formula & case & method & remark & result \\
\hline
*CCCHCCF → *CCCHCC + *F on theta-CuAl$_2$(001) (Al-terminated) & - & r²SCAN+rVV10//rev-vdW-DF2 & the same calculation in rev-vdW-DF2 missed its lab check & transition-state energy relative to the adsorbed reactant 0.50 eV \\
bond scission in MoCl$_5$* giving MoCl$_4$* + Cl* on Si-terminated tetragonal MoSi$_2$(112) after adsorption of an additional 16.9 Si atoms nm⁻² & periodic surface cell of 1.24 square nanometres & r²SCAN+rVV10//rev-vdW-DF2 & the same calculation in rev-vdW-DF2 missed its lab check on clean surfaces' barriers; the surface itself rearranges; the layer rearranges into a lower form than its reference; the layer has a lower arrangement that the search missed; counts from the reactant's rearranged layer; the top may be too high, as its layer is in a higher form than the reactant's & transition-state energy relative to the adsorbed reactant 0.84 eV \\
reaction Rh(CH2CHCH)* → Rh* + CH2CHCH* on Si-terminated MnP-type RhSi(011) (axes b < a < c) & - & RPBE//rev-vdW-DF2 & DFT didn't follow the whole path & transition-state energy relative to the adsorbed reactant 0.31 eV \\
surface reaction SiClCH₃* → SiCH₃* + Cl* on the Ni-terminated δ-Ni₂Si(100) surface (axes b < a < c) & - & RPBE//rev-vdW-DF2 & - & transition-state energy relative to the adsorbed reactant 0.07 eV \\
CHNH(a) → HCN(a) + H(a) on IrAl(110)-Al/Ir & - & optB88-vdW//rev-vdW-DF2 & the same calculation in rev-vdW-DF2 missed its lab check & transition-state energy relative to the adsorbed reactant 1.49 eV \\
hydrogen transfer from adsorbed Ta(NH)I$_2$ to the N-terminated ε-TaN(10$\bar{1}$1) surface to form adsorbed TaNI$_2$ & - & optB88-vdW//rev-vdW-DF2 & the same calculation in rev-vdW-DF2 missed its lab check & transition-state energy relative to the adsorbed reactant 1.08 eV \\
surface reaction PF(ads) → F(ads) + P(ads) on Co/Si-terminated CoSi(100) & - & r²SCAN+rVV10//rev-vdW-DF2 & the same calculation in rev-vdW-DF2 missed its lab check; the slab's lower magnetic state isn't used & transition-state energy relative to the adsorbed reactant 0.23 eV \\
RuO* → Ru* + O* on Ru(0001) & - & optB88-vdW//rev-vdW-DF2 & the same calculation in rev-vdW-DF2 missed its lab check & transition-state energy relative to the adsorbed reactant 0.33 eV \\
the reaction Al(CH3)3* → Al(CH3)2* + CH3* on Al/Ni-terminated NiAl(110) precovered with 7.5 CH3 per nm² & 0.94 nm² cell & optB88-vdW//rev-vdW-DF2 & the same calculation in rev-vdW-DF2 missed its lab check on clean surfaces' barriers; the barrier may be too high, as the path starts above the reactants' lowest state; the saddle has no imaginary mode on a rigid slab & transition-state energy relative to the adsorbed reactant 1.26 eV; saddle-point energy with respect to the gaseous reactant 0.53 eV \\
TiBr* → Ti* + Br* on the Si-terminated C49-TiSi$_2$(021) surface (a < c < b) & - & optB88-vdW//rev-vdW-DF2 & the same calculation in rev-vdW-DF2 missed its lab check; the surface itself rearranges & transition-state energy relative to the adsorbed reactant 1.04 eV \\
the reaction Al(iPr-amd)(CH3)* → Al(iPr-amd)* + CH3* on Cu(111) & iPr-amd: N,N'-diisopropylacetamidinate & optB88-vdW//rev-vdW-DF2 & the same calculation in rev-vdW-DF2 missed its lab check & transition-state energy relative to the adsorbed reactant 0.75 eV \\
formation of Mo((CH$_3$)$_3$CN)* and CH$_3$C(CH$_2$)(CH$_3$)N* from the adsorbed Mo(CH$_3$C(CH$_2$)(CH$_3$)N)((CH$_3$)$_3$CN) complex on Mo(321) & - & r²SCAN+rVV10//rev-vdW-DF2 & the same calculation in rev-vdW-DF2 missed its lab check & transition-state energy relative to the adsorbed reactant 1.52 eV \\
the reaction CCHCHCC* → CHCHC* + C2* on Al-terminated RuAl(100) & - & rev-vdW-DF2 & this method missed its lab check & transition-state energy relative to the adsorbed reactant 1.06 eV \\
B–N bond cleavage in adsorbed BN, leaving B* and N*, on NbSi$_2$(10$\bar{1}$2) with Si termination & - & RPBE//rev-vdW-DF2 & the surface itself rearranges & transition-state energy relative to the adsorbed reactant 0.95 eV \\
the reaction Hf(HI)N* → HfN* + HI* on Hf/N-terminated HfN(100) & - & r²SCAN+rVV10//rev-vdW-DF2 & the same calculation in rev-vdW-DF2 missed its lab check; the program warned about an electronic state; freeing the products takes more than this barrier; the saddle is mainly another motion than the bond's breaking; a reactant or product has no intact minimum & transition-state energy relative to the adsorbed reactant 0.33 eV \\
WO* → W* + O* on W(110) & - & rev-vdW-DF2 & this method missed its lab check & transition-state energy relative to the adsorbed reactant 0.79 eV \\
the reaction cyclo[CCCHCHCHCH]* → cyclo[CCCCHCHCH]* + H* on Ir(111) & - & optB88-vdW//rev-vdW-DF2 & the same calculation in rev-vdW-DF2 missed its lab check & transition-state energy relative to the adsorbed reactant 1.19 eV \\
reaction Pt(acac)* → Pt(CH3C(O)CHC(CH2)O)* + H* on Pt(111) & acac: acetylacetonate & optB88-vdW//rev-vdW-DF2 & the same calculation in rev-vdW-DF2 missed its lab check & transition-state energy relative to the adsorbed reactant 0.93 eV \\
cyclo[CH(SiCl)CHCHCHCH](a) → Cp(a) + SiCl(a) step on a TaSi$_2$(10$\bar{1}$2) slab with Si termination & - & r²SCAN+rVV10//rev-vdW-DF2 & the same calculation in rev-vdW-DF2 missed its lab check & transition-state energy relative to the adsorbed reactant 0.80 eV \\
the reaction Al(CH3)Cl* → AlCl* + CH3* on Al-terminated Al3Ta(110) & - & RPBE//rev-vdW-DF2 & the saddle has no imaginary mode on a rigid slab & transition-state energy relative to the adsorbed reactant 0.64 eV \\
carbon-depositing step COH* → OH* + C* on the (0001) face of cobalt & - & optB88-vdW//rev-vdW-DF2 & the same calculation in rev-vdW-DF2 missed its lab check & transition-state energy relative to the adsorbed reactant 1.48 eV \\
SiClF* → SiF* + Cl* on the Si-terminated NiSi$_2$(111) surface & - & r²SCAN+rVV10//rev-vdW-DF2 & the same calculation in rev-vdW-DF2 missed its lab check & transition-state energy relative to the adsorbed reactant 0.29 eV \\
reaction NH* → H* + N* on N/Ti-terminated TiN(100) & - & optB88-vdW//rev-vdW-DF2 & the same calculation in rev-vdW-DF2 missed its lab check & transition-state energy relative to the adsorbed reactant 2.46 eV \\
the reaction Ru(acac)* → Ru(CH3C(O)CC(CH3)O)* + H* on Ru/Si-terminated CsCl-type RuSi(110) & acac: acetylacetonate & optB88-vdW//rev-vdW-DF2 & the same calculation in rev-vdW-DF2 missed its lab check; the barrier may be too low, as DFT didn't follow the whole path & transition-state energy relative to the adsorbed reactant 1.03 eV \\